First-principles data

With transition-state theory with Eckart tunneling on ωB97M-V//ωB97X-D3(BJ), we obtain for the gas-phase protolysis Mo(CH2CHCH2)Cp(CO)2 + N2H4 → Mo(CH2CHCH2)(NH2NH)(CO)2 + CpH (remark: this method missed its lab check on rates) a log10 of the reaction probability per collision (100 °C, high-pressure limit) of -26.4, a log10 of the reaction probability per collision (200 °C, high-pressure limit) of -22.1, a log10 of the reaction probability per collision (300 °C, high-pressure limit) of -19.2 and a log10 of the reaction probability per collision (400 °C, high-pressure limit) of -17.1.